amorphous InGaZnO4 with a low mass density of 5.53 g cm⁻³, O atom (bonded to 2 In, 1 Ga and 1 Zn; to 1 In, 1 Ga and 1 Zn without the defect; 2.35 Å from the defect) at interstitial H (charge -1; as H on metal; nearest metals Zn at 1.7 Å, Ga at 1.8 Å, Zn at 2.2 Å, Ga at 2.9 Å and Ga at 3.1 Å) by LAK on r2SCAN geometries (remark: such values missed their lab check; a learned potential made the glass; usually not the lowest form at this charge) → ¹⁷O NMR quadrupolar coupling parameter C_Q 4.88 MHz
Ga2O3 (amorphous), O atom (bonded to 3 Ga; 3.72 Å from the defect) at an O vacancy holding two H (charge +2; as one H on metal and a hydroxyl; the missing O was bonded to 3 Ga; nearest metals Ga at 1.8 Å, Ga at 1.9 Å, Ga at 2.2 Å, Ga at 2.8 Å and Ga at 2.9 Å) by DFT (r2SCAN) (remark: such values missed their lab check; a learned potential made the glass) → ¹⁷O NMR quadrupolar coupling parameter C_Q 4.80 MHz, electric field gradient asymmetry parameter 0.36
amorphous oxide with a metal composition of In:Ga:Zn = 2:1:1, O atom (bonded to 1 In, 2 Ga and 1 Zn; to 2 Ga and 1 Zn without the defect; 3.95 Å from the defect) at an O vacancy holding two H (charge 0; as two H on metals; the missing O was bonded to 4 In; nearest metals In at 1.9 Å, In at 2.4 Å, In at 2.6 Å, In at 3.5 Å and In at 3.6 Å) by DFT (r2SCAN) (remark: such values missed their lab check; a learned potential made the glass; includes a lasting rearrangement of the glass) → ¹⁷O NMR quadrupolar coupling parameter C_Q 2.72 MHz, electric field gradient asymmetry parameter 0.79